Relaxed structures from a DFT study of SiH3(NiPr2) adsorbed on Si0.5Ge0.5(100), with OH on each dimer's Si and H on its Ge, on alternate sides of the row

They can include metastable forms and reference structures, such as a clean host or a free molecule. Learned potentials proposed many of the starting structures, and made any amorphous part.

A slab (C6Ge28H41NO4Si29), relaxed in r2SCAN+rVV10 with the first 32 atoms held:
109
Lattice="11.0667 0 0 0 11.0667 0 0 0 32" pbc="T T F"
H 3.598 0.842 5.015
H 9.121 0.841 5.006
H 4.704 1.916 5.021
H 10.257 1.954 5.036
H 0.807 3.582 5.037
H 6.372 3.599 5.017
H 1.93 4.685 5.029
H 7.483 4.721 5.046
H 9.133 6.326 5.044
H 3.584 6.371 5
H 4.724 7.489 5.036
H 10.237 7.505 5.044
H 0.831 9.102 5.049
H 6.342 9.119 5.042
H 1.928 10.234 5.017
H 7.467 10.225 5.018
Ge 2.767 0 5.959
Ge 8.3 0 5.959
Si 0 2.767 5.959
Ge 5.533 2.767 5.959
Ge 2.767 5.533 5.959
Si 8.3 5.533 5.959
Si 0 8.3 5.959
Si 5.533 8.3 5.959
Si 1.383 1.383 7.343
Ge 6.917 1.383 7.343
Si 4.15 4.15 7.343
Ge 9.683 4.15 7.343
Si 1.383 6.917 7.343
Si 6.917 6.917 7.343
Ge 4.15 9.683 7.343
Ge 9.683 9.683 7.343
Si 2.725 2.81 8.672
Si 0.048 5.519 8.705
Ge 5.535 5.532 8.72
Ge 2.758 8.27 8.744
Si 8.255 8.303 8.685
Si 5.545 11.053 8.717
Ge 0.007 0.036 8.759
Ge 8.33 2.741 8.788
Ge 4.118 1.398 9.992
Ge 9.657 6.904 9.992
Si 1.379 4.141 10.127
Si 6.931 4.166 10.066
Si 1.402 9.69 10.062
Si 9.723 1.393 10.213
Ge 4.164 6.908 10.227
Ge 6.892 9.655 10.159
Ge 5.516 2.807 11.388
Si 8.271 5.548 11.368
Ge 11.049 8.321 11.377
Si 2.781 11.05 11.355
Si 0.049 2.771 11.544
Ge 2.741 5.484 11.639
Si 5.537 8.289 11.648
Ge 8.338 11.046 11.595
Si 1.455 1.298 12.785
Ge 9.661 4.233 12.819
Si 4.084 9.755 12.846
Ge 6.841 1.419 12.881
Si 6.974 6.828 12.876
Ge 1.293 6.982 12.946
Si 9.747 9.611 12.905
Ge 4.233 4.102 13.033
Si 0.453 10.641 14.04
Si 5.035 0.432 14.087
Ge 3.265 2.137 14.131
Ge 7.82 3.279 14.101
Si 10.527 6.041 14.134
Ge 8.792 7.779 14.122
Ge 2.208 8.932 14.095
Si 6.136 5.043 14.209
H 5.074 8.207 15.423
H 8.235 2.92 15.546
O 11.064 0.027 15.574
H 2.809 2.377 15.584
H 8.391 8.142 15.561
H 2.524 8.667 15.573
O 5.494 10.994 15.61
O 10.959 5.592 15.679
O 6.063 5.275 15.816
H 0.629 0.574 16.049
H 6.122 0.498 16.063
H 3.131 6.658 16.147
H 10.272 5.14 16.179
H 5.508 5.886 16.396
H 3.918 4.337 16.667
H 2.166 4.567 16.749
Si 5.095 8.365 16.897
C 3.116 4.828 17.216
C 3.269 6.346 17.19
H 4.155 9.423 17.336
H 6.464 8.677 17.365
N 4.651 6.787 17.543
H 1.197 6.733 17.612
C 2.171 7.003 18.023
H 2.252 8.091 18.017
H 3.101 4.435 18.236
H 6.599 5.017 18.288
H 7.21 6.656 18.522
C 6.519 5.906 18.914
C 5.091 6.442 18.923
H 2.211 6.658 19.059
H 4.435 5.636 19.262
H 5.664 8.399 19.682
H 6.834 5.655 19.929
C 4.956 7.599 19.914
H 3.951 8.021 19.91
H 5.178 7.254 20.926

A slab (C6Ge28H41NO4Si29), relaxed in r2SCAN+rVV10 with the first 32 atoms held:
109
Lattice="11.0667 0 0 0 11.0667 0 0 0 32" pbc="T T F"
H 3.598 0.842 5.015
H 9.121 0.841 5.006
H 4.704 1.916 5.021
H 10.257 1.954 5.036
H 0.807 3.582 5.037
H 6.372 3.599 5.017
H 1.93 4.685 5.029
H 7.483 4.721 5.046
H 9.133 6.326 5.044
H 3.584 6.371 5
H 4.724 7.489 5.036
H 10.237 7.505 5.044
H 0.831 9.102 5.049
H 6.342 9.119 5.042
H 1.928 10.234 5.017
H 7.467 10.225 5.018
Ge 2.767 0 5.959
Ge 8.3 0 5.959
Si 0 2.767 5.959
Ge 5.533 2.767 5.959
Ge 2.767 5.533 5.959
Si 8.3 5.533 5.959
Si 0 8.3 5.959
Si 5.533 8.3 5.959
Si 1.383 1.383 7.343
Ge 6.917 1.383 7.343
Si 4.15 4.15 7.343
Ge 9.683 4.15 7.343
Si 1.383 6.917 7.343
Si 6.917 6.917 7.343
Ge 4.15 9.683 7.343
Ge 9.683 9.683 7.343
Si 2.721 2.816 8.671
Si 0.048 5.519 8.704
Ge 5.535 5.529 8.721
Ge 2.754 8.274 8.744
Si 8.263 8.304 8.688
Si 5.548 11.051 8.713
Ge 0.002 0.036 8.764
Ge 8.334 2.735 8.787
Ge 4.118 1.399 9.976
Ge 9.669 6.908 9.996
Si 1.368 4.14 10.133
Si 6.934 4.158 10.061
Si 1.394 9.688 10.069
Si 9.72 1.392 10.226
Ge 4.163 6.913 10.22
Ge 6.914 9.673 10.16
Si 2.771 0.002 11.338
Ge 5.532 2.778 11.376
Si 8.283 5.539 11.353
Ge 11.06 8.31 11.405
Si 0.036 2.772 11.564
Ge 2.723 5.5 11.628
Si 5.551 8.304 11.616
Ge 8.346 11.056 11.637
Si 1.452 1.298 12.801
Ge 9.645 4.243 12.839
Si 6.993 6.842 12.831
Si 4.104 9.783 12.787
Ge 6.84 1.435 12.934
Si 9.768 9.605 12.938
Ge 4.213 4.082 12.96
Ge 1.296 6.972 12.991
Si 5.009 0.431 14.101
Ge 3.263 2.16 14.134
Ge 7.785 3.334 14.145
Si 6.056 5.085 14.109
Ge 8.805 7.756 14.134
Ge 2.295 8.922 14.08
Si 0.503 10.614 14.072
Si 10.539 5.987 14.212
H 2.685 6.073 15.487
H 8.295 8.144 15.535
H 2.796 8.678 15.512
H 2.819 2.478 15.578
H 8.183 2.993 15.594
O 5.598 5.528 15.649
O 5.369 10.922 15.619
O 0.076 11.054 15.622
O 10.793 5.339 15.689
H 0.561 0.734 15.986
H 6.105 6.237 16.056
H 5.924 0.42 16.164
H 0.308 5.715 16.41
H 1.005 7.964 16.439
Si 2.87 5.964 16.951
H 3.195 4.572 17.327
H 9.846 7.113 17.324
H 10.088 8.866 17.329
H 3.96 6.872 17.394
C 0.851 7.766 17.507
N 1.327 6.366 17.701
C 10.422 7.925 17.77
H 1.301 9.814 17.987
H 2.707 8.752 18.102
H 10.705 4.316 18.241
C 1.634 8.819 18.287
H 1.286 3.707 18.426
H 10.196 7.969 18.837
C 0.523 4.344 18.878
C 1.036 5.772 19.034
H 1.459 8.716 19.361
H 0.228 6.367 19.465
H 3.028 5.172 19.676
H 0.269 3.923 19.853
C 2.219 5.829 20.003
H 2.617 6.84 20.093
H 1.91 5.495 20.996

A slab (C6Ge28H41NO4Si29), relaxed in r2SCAN+rVV10 with the first 32 atoms held:
109
Lattice="11.0667 0 0 0 11.0667 0 0 0 32" pbc="T T F"
H 3.598 0.842 5.015
H 9.121 0.841 5.006
H 4.704 1.916 5.021
H 10.257 1.954 5.036
H 0.807 3.582 5.037
H 6.372 3.599 5.017
H 1.93 4.685 5.029
H 7.483 4.721 5.046
H 9.133 6.326 5.044
H 3.584 6.371 5
H 4.724 7.489 5.036
H 10.237 7.505 5.044
H 0.831 9.102 5.049
H 6.342 9.119 5.042
H 1.928 10.234 5.017
H 7.467 10.225 5.018
Ge 2.767 0 5.959
Ge 8.3 0 5.959
Si 0 2.767 5.959
Ge 5.533 2.767 5.959
Ge 2.767 5.533 5.959
Si 8.3 5.533 5.959
Si 0 8.3 5.959
Si 5.533 8.3 5.959
Si 1.383 1.383 7.343
Ge 6.917 1.383 7.343
Si 4.15 4.15 7.343
Ge 9.683 4.15 7.343
Si 1.383 6.917 7.343
Si 6.917 6.917 7.343
Ge 4.15 9.683 7.343
Ge 9.683 9.683 7.343
Si 2.721 2.815 8.673
Si 0.049 5.519 8.704
Ge 5.532 5.529 8.719
Ge 2.753 8.273 8.743
Si 8.263 8.305 8.688
Si 5.548 11.053 8.714
Ge 0.003 0.034 8.763
Ge 8.333 2.736 8.787
Ge 4.117 1.398 9.982
Ge 9.671 6.909 9.996
Si 1.368 4.139 10.135
Si 6.93 4.157 10.057
Si 1.394 9.684 10.07
Si 9.721 1.392 10.222
Ge 4.157 6.909 10.219
Ge 6.912 9.672 10.159
Si 8.279 5.538 11.345
Si 2.771 11.061 11.341
Ge 5.529 2.783 11.382
Ge 11.062 8.308 11.412
Si 0.036 2.769 11.562
Ge 2.719 5.498 11.636
Si 5.543 8.302 11.61
Ge 8.346 11.06 11.632
Si 1.452 1.293 12.799
Ge 9.636 4.236 12.83
Si 6.982 6.84 12.816
Si 4.098 9.77 12.795
Ge 6.842 1.437 12.931
Si 9.764 9.611 12.936
Ge 4.209 4.082 12.976
Ge 1.29 6.966 13.006
Si 5.019 0.419 14.093
Ge 3.269 2.14 14.13
Ge 7.78 3.337 14.147
Si 6.056 5.096 14.115
Ge 8.784 7.766 14.115
Ge 2.288 8.918 14.099
Si 0.496 10.617 14.075
Si 10.496 6 14.191
H 8.315 8.123 15.542
H 2.764 8.671 15.542
O 0.047 0.017 15.61
H 2.834 2.421 15.582
H 8.185 2.994 15.594
O 5.387 10.92 15.613
O 10.694 5.361 15.683
O 5.625 5.585 15.65
H 0.611 0.675 16.026
H 6.196 6.258 16.034
H 0.189 8.278 15.986
H 5.978 0.403 16.134
H 1.702 4.439 16.536
H 0 5.859 16.461
H 2.316 6.853 16.507
H 3.431 4.747 16.754
C 2.446 4.859 17.211
C 2.193 6.34 17.469
Si 0.21 8.221 17.466
N 0.786 6.622 17.878
H 4.234 6.744 18.019
H 9.9 8.378 17.986
H 1.062 9.325 17.98
H 2.448 4.276 18.136
H 10.067 4.593 18.171
C 3.235 6.903 18.431
H 3.1 7.973 18.596
H 9.293 6.087 18.708
C 10.045 5.337 18.968
C 0.345 5.989 19.148
H 1.067 5.197 19.36
H 3.191 6.393 19.397
H 9.728 4.852 19.894
H 10.645 7.718 20.22
C 0.345 6.948 20.337
H 1.31 7.442 20.454
H 0.124 6.408 21.26

A slab (C6Ge28H41NO4Si29), relaxed in r2SCAN+rVV10 with the first 32 atoms held:
109
Lattice="11.0667 0 0 0 11.0667 0 0 0 32" pbc="T T F"
H 3.598 0.842 5.015
H 9.121 0.841 5.006
H 4.704 1.916 5.021
H 10.257 1.954 5.036
H 0.807 3.582 5.037
H 6.372 3.599 5.017
H 1.93 4.685 5.029
H 7.483 4.721 5.046
H 9.133 6.326 5.044
H 3.584 6.371 5
H 4.724 7.489 5.036
H 10.237 7.505 5.044
H 0.831 9.102 5.049
H 6.342 9.119 5.042
H 1.928 10.234 5.017
H 7.467 10.225 5.018
Ge 2.767 0 5.959
Ge 8.3 0 5.959
Si 0 2.767 5.959
Ge 5.533 2.767 5.959
Ge 2.767 5.533 5.959
Si 8.3 5.533 5.959
Si 0 8.3 5.959
Si 5.533 8.3 5.959
Si 1.383 1.383 7.343
Ge 6.917 1.383 7.343
Si 4.15 4.15 7.343
Ge 9.683 4.15 7.343
Si 1.383 6.917 7.343
Si 6.917 6.917 7.343
Ge 4.15 9.683 7.343
Ge 9.683 9.683 7.343
Si 2.724 2.808 8.674
Si 0.048 5.516 8.702
Ge 5.537 5.53 8.722
Ge 2.756 8.275 8.741
Si 8.258 8.304 8.689
Si 5.548 11.05 8.715
Ge 0.002 0.039 8.762
Ge 8.333 2.738 8.786
Ge 4.117 1.389 9.988
Ge 9.665 6.904 9.992
Si 1.367 4.132 10.129
Si 6.936 4.159 10.062
Si 1.398 9.692 10.061
Si 9.714 1.393 10.223
Ge 4.166 6.918 10.218
Ge 6.907 9.669 10.166
Ge 5.535 2.777 11.376
Si 8.28 5.543 11.361
Ge 11.055 8.32 11.381
Si 2.77 11.053 11.355
Si 0.035 2.763 11.562
Ge 2.729 5.495 11.609
Si 5.544 8.304 11.634
Ge 8.34 11.058 11.635
Si 1.445 1.287 12.805
Ge 9.643 4.232 12.844
Si 6.992 6.844 12.848
Si 4.086 9.765 12.833
Ge 6.828 1.426 12.94
Ge 1.292 6.971 12.944
Si 9.768 9.607 12.923
Ge 4.224 4.095 12.954
Si 4.989 0.44 14.121
Ge 3.248 2.18 14.114
Si 6.083 5.071 14.131
Ge 8.8 7.779 14.135
Ge 2.262 8.885 14.113
Si 0.491 10.6 14.079
Ge 7.787 3.314 14.153
Si 10.522 6.036 14.156
H 2.787 2.54 15.537
H 8.19 2.983 15.603
H 8.372 8.143 15.563
H 2.672 8.565 15.562
O 5.34 10.948 15.644
O 0.02 11.024 15.612
O 5.801 5.446 15.723
O 10.85 5.609 15.725
H 11 4.672 15.894
H 5.154 6.135 15.899
H 0.698 0.35 16.175
H 5.784 0.497 16.235
H 2.913 5.455 16.395
H 0.374 2.98 16.781
H 4.772 3.223 17.001
C 2.937 5.864 17.408
H 2.601 6.901 17.372
H 4.158 1.637 17.507
H 1.719 1.171 17.641
H 3.969 5.851 17.77
C 4.607 2.569 17.858
H 1.021 5.11 17.913
Si 1.145 2.508 17.968
H 5.577 2.335 18.308
N 2.397 3.616 18.308
C 2.034 5.043 18.325
C 3.699 3.243 18.885
H 0.147 2.297 19.056
H 4.184 4.176 19.185
C 1.981 5.627 19.736
H 1.628 6.66 19.704
H 3.079 1.419 19.884
C 3.541 2.379 20.134
H 2.966 5.631 20.207
H 1.301 5.052 20.367
H 4.511 2.166 20.587
H 2.913 2.876 20.875
